{"compound": "Ag2CdGeSeTe3", "space_group": "Ama2", "method": "HSE", "theoretical bandgap [eV]": 0.46}
{"compound": "Y2Mg3Si3N8", "space_group": "Pm", "system": "Al_Si defect (site 2 of 2), 1 in 6", "method": "r2SCAN+rVV10", "remark": "doubtful: it includes the strain energy of another functional's geometry", "ΔE_sub [eV]": 1.29}